NaInZrF6 [P312]
functional: PET-MAD-S 1.6 (machine-learned potential)
shear modulus (VRH average): 7.69 GPa
VRH Young's modulus: 20.98 GPa
elastic modulus C11: 42.69 GPa
elastic modulus C12: 30.96 GPa
elastic modulus C13: 14.20 GPa
elastic modulus C33: 35.22 GPa